{"compound": "low-density amorphous InGaZnO4 (5.53 g/cm³)", "system": "O atom (bonded to 1 In and 3 Zn; 3.60 Å from the defect) at an O vacancy (charge 0; the missing O was bonded to 1 In, 1 Ga and 2 Zn; nearest metals In at 1.9 Å, Zn at 2.0 Å, Zn at 2.2 Å, Ga at 2.3 Å and Zn at 3.6 Å)", "method": "HSE06 on r2SCAN geometries", "remark": "such values missed their lab check; a learned potential made the glass", "quadrupole coupling C_Q of ¹⁷O [MHz]": 3.38}